DFT results

Within r²SCAN with the RPA's correction, a neutral O vacancy defect in BiCuO3 (R3c) is found to have a RPA-corrected E_f(V_O) of 0.35 eV. Within r²SCAN with the RPA's correction, a neutral O vacancy defect in Li2Sc2W3TeO16 (P2) is found to have a RPA-corrected E_f(V_O) of 2.36 eV. A neutral O vacancy defect in Zr4As2O13 (C2) was studied in r²SCAN with the RPA's correction, where its RPA-corrected E_f(V_O) equals 2.05 eV. Within r²SCAN with the RPA's correction, a neutral O vacancy defect in GaAlO3 (R32) is found to have a RPA-corrected E_f(V_O) of 5.57 eV. Within r²SCAN+rVV10 with the RPA's correction, a neutral O vacancy defect in PbSn3O8 (P2/m) is found to have a RPA-corrected E_f(V_O) of 3.27 eV. A neutral O vacancy defect in MgZnO2 (I41/amd) was studied in r²SCAN with the RPA's correction, where its RPA-corrected E_f(V_O) equals 5.92 eV. Within r²SCAN with the RPA's correction, a neutral O vacancy defect in KAlO(TeO3) (Cmc21) is found to have a RPA-corrected E_f(V_O) of 2.70 eV. A neutral O vacancy defect in CsNbTeO6 (Ima2) was studied in r²SCAN with the RPA's correction, where its RPA-corrected E_f(V_O) equals 2.48 eV. Within r²SCAN+U with the RPA's correction, a neutral O vacancy in Li2FeAlO4 (I-4) is found to have a RPA-corrected E_f(V_O) of 6.00 eV. A neutral O vacancy defect in HfAs2O7 (C2) was studied in r²SCAN with the RPA's correction, where its RPA-corrected E_f(V_O) equals 2.76 eV. Within r²SCAN with the RPA's correction, a neutral O vacancy defect in InSiAsO6 (P312) is found to have a RPA-corrected E_f(V_O) of 4.85 eV. A neutral O vacancy defect in monoclinic ZrO2 (P21/c) was studied in r²SCAN with the RPA's correction, where its RPA-corrected E_f(V_O) equals 6.60 eV. A neutral O vacancy in Ta2TeO8 (P21/c) was studied in r²SCAN with the RPA's correction, where its RPA-corrected E_f(V_O) equals 2.53 eV. A neutral O vacancy defect in HfZrO4 (P21) was studied in r²SCAN with the RPA's correction, where its RPA-corrected E_f(V_O) equals 6.72 eV.